Computed values

compound & space group & system & theory & remark & equilibrium activation energy of diffusion by Ir vacancies, from its most stable site (Ir-rich) [eV] & equilibrium activation energy of diffusion by Ir vacancies, from its most stable site (O-rich) [eV] \\
\hline
IrO2 & P42/mnm & dissolved Pt, rich limits set by the pure elements or spontaneous vacancies, ignoring other compounds & PBEsol on r2SCAN geometries & the same calculation in r2SCAN missed its lab check; this route is in doubt & 7.59 & 4.93 \\